{"compound": "brannerite-type CdV₂O₆", "space_group": "C2/m, No. 12", "system": "Oᵢ center", "method": "r2SCAN with HSE06 band edges", "classical barrier height E_b for radiationless electron capture at defect charge +1 [eV]": 0.43}
{"compound": "alpha-V₂O₅", "space_group": "Pmmn, No. 59", "system": "Ti_V center", "method": "r2SCAN+rVV10 with HSE06 band edges", "classical barrier height E_b for radiationless electron capture at defect charge 0 [eV]": 0.15}